Computed values

At the PBEsol level, HfTi₂Ge₂ (100) (space group P4/mbm) (thickness t = 10.4 Å) shows a specific surface energy of 2.36 J/m^2.